{"formula": "Bi₃Au₈Ca", "sg": "R3m, rhombohedral", "xc": "r2SCAN", "PDOS(E_F) of calcium 3d orbitals per eV per atom of Ca": 0.19, "PDOS(E_F) of gold 5d orbitals per eV per atom of Au": 0.050, "PDOS(E_F) of bismuth 6s orbitals per eV per atom of Bi": 0.024, "PDOS(E_F) of bismuth 6p orbitals per eV per atom of Bi": 0.41}
{"formula": "AgTbBaS₃", "sg": "C2/m, monoclinic", "xc": "r2SCAN+rVV10", "electron effective mass for density of states calculations [m_0]": 0.49, "CB effective density of states at 300 K [cm⁻³]": 8.6e+18, "energy difference between the first and second conduction bands [eV]": 0.67, "hole mass [m_0]": 0.74, "valence band DOS mass [m_0]": 1.2, "VB effective density of states at 300 K [cm⁻³]": 3.4e+19}
{"formula": "Y2RhGa", "sg": "P4/mmm", "xc": "r2SCAN", "heat of formation [eV per atom]": -0.76}
{"formula": "WCs₂I₆", "sg": "Fm3̄m, cubic", "xc": "HSE06", "calculated electronic band gap [eV]": 0.99}
{"formula": "HfCr6Ge6", "sg": "Amm2", "xc": "r2SCAN", "heat of formation [eV per atom]": -0.12}
{"formula": "Bi₄Mg₂Ba₃", "sg": "C2/m, monoclinic", "xc": "r2SCAN+rVV10", "B_0 [GPa]": 32}
{"formula": "PaFr₃F₈", "sg": "I4/mmm, tetragonal", "xc": "HSE06", "calculated smallest direct gap [eV]": 6.73, "calculated band gap including spin-orbit coupling [eV]": 6.35, "calculated SOC-corrected minimum direct gap [eV]": 6.37}
{"formula": "CuLiK₂H₄", "sg": "Fddd, orthorhombic", "xc": "r2SCAN", "minimum copper–hydrogen bond distance d_min [Å]": 1.65, "minimum lithium–hydrogen bond distance d_min [Å]": 1.84, "minimum potassium–hydrogen bond distance d_min [Å]": 2.90}